r2SCAN meta-GGA run on (10-12)-oriented LaTiSbO6 surface in P-31c, 2 O termination above 2 O and TiSb finished: outer atoms move out from slab middle (O) = -0.04 Å
r2SCAN meta-GGA run on (001)-oriented BaIrZnGa2 surface in P4/mmm, half a layer of BaZn termination above IrGa2 finished: outer atoms move out from slab middle (Ba) = 0.02 Å, outer atoms move out from slab middle (Zn) = 0.07 Å
r2SCAN meta-GGA run on VO2(B), (100) face, O termination above V and 2 O finished: outer atoms move out from slab middle (O) = -0.04 Å
r2SCAN meta-GGA run on Na2YMoO4(PO4) in Ibca, (001) face, 2 O termination above Mo finished: outer atoms move out from slab middle (O) = -0.06 Å
r2SCAN meta-GGA run on (100)-oriented Sc3InS surface in Pnma, Sc termination above In finished: outer atoms move out from slab middle (Sc) = -0.24 Å
r2SCAN meta-GGA run on (100)-oriented SmAsS surface in Pnma, S termination above Sm finished: outer atoms move out from slab middle (S) = 0.07 Å
r2SCAN meta-GGA run on (101)-oriented Ni4FeS4 surface in I-42m, half a layer of Ni termination above S, Ni, S and NiFe finished: outer atoms move out from slab middle (Ni) = -2.00 Å
r2SCAN meta-GGA run on (010)-oriented BiCuW2O8 surface in P-1, half a layer of BiCu termination above O finished: outer atoms move out from slab middle (Bi) = -0.37 Å, outer atoms move out from slab middle (Cu) = -1.13 Å
r2SCAN meta-GGA run on La5RuSn2 in Pbam, (100) surface, ending in La over La and Sn finished: outer atoms move out from slab middle (La) = -0.05 Å
r2SCAN meta-GGA run on (110)-oriented MgNb2O4 surface in Pbcm, 2 Nb termination above 3 O finished: outer atoms move out from slab middle (Nb) = 0.12 Å
r2SCAN meta-GGA run on BaFe2As2 in I4/mmm, (101) surface, ending in half a plane of Ba over Fe finished: outer atoms move out from slab middle (Ba) = -0.25 Å
r²SCAN+rVV10 run on (20-1)-oriented Ta2PtS6 surface in C2/m, S termination above 2 S finished: outer atoms move out from slab middle (S) = 0.01 Å
r²SCAN+U run on Y3CoO6 in Cmc21, (110) surface, ending in O over Y finished: outer atoms move out from slab middle (O) = -0.18 Å
r2SCAN meta-GGA run on (11-20)-oriented LuCuO2 surface in P6_3/mmc, LuCuO2 termination above LuCuO2 finished: outer atoms move out from slab middle (Cu) = -0.15 Å, outer atoms move out from slab middle (O) = -0.09 Å, outer atoms move out from slab middle (Lu) = -0.19 Å
r²SCAN+rVV10 run on (11-20)-oriented ordered HgSe0.8S0.2 surface in R3m, Hg5Se4S termination above Hg5Se4S finished: outer atoms move out from slab middle (Se) = 0.26 Å, outer atoms move out from slab middle (S) = -0.02 Å
r2SCAN meta-GGA run on (110)-oriented Co5Ga surface in C2/m, half a layer of Ga termination above Co finished: outer atoms move out from slab middle (Ga) = -0.09 Å
r²SCAN+rVV10 run on (1-10)-oriented C22H18CuN10O14S4 surface in P-1, O termination above half a layer of O2N2H2, H, C2O and N finished: outer atoms move out from slab middle (O) = -0.06 Å
r²SCAN+rVV10 run on (001)-oriented MgGa2SnAs4 surface in I-42m, half a layer of Ga termination above 2 As finished: outer atoms move out from slab middle (Ga) = -1.21 Å
r²SCAN+rVV10 run on (100)-oriented beta-K2SO4-type Cs2ZnCl4 surface, Cs termination above 2 Cl, Cl, Zn and Cs finished: outer atoms move out from slab middle (Cs) = 0.07 Å
r2SCAN meta-GGA run on (010)-oriented NaPr2OsO6 surface in P2_1/c, O termination above O finished: outer atoms move out from slab middle (O) = -0.19 Å
r2SCAN meta-GGA run on AgMoO2(PO4) in P2_1/c, (001) face, Ag (out of AgO2) termination above half a layer of O, O, 2 O (out of AgO2) and AgMo2OP finished: outer atoms move out from slab middle (Ag) = -0.54 Å
r2SCAN meta-GGA run on Gd2Ti2O7 in Cmc21, (100) surface, ending in Gd2Ti2O7 over Gd2Ti2O7 finished: outer atoms move out from slab middle (Ti) = -0.09 Å
r2SCAN meta-GGA run on (10-11)-oriented Sc6MoO12 surface in R-3, 2 O termination above Sc finished: outer atoms move out from slab middle (O) = -0.06 Å
r2SCAN meta-GGA run on BaLaCuS3 in Pnma, (100) surface, ending in S over S (out of LaS), La (out of LaS) and Cu finished: outer atoms move out from slab middle (S) = 0.06 Å